Within r²SCAN, AlIr2Ti2 (I4/mmm, #139) is found to have a ΔE_f of -0.93 eV per atom.
Within r²SCAN, KAlGeO4 (P63) is found to have a ΔE_f of -2.47 eV per atom.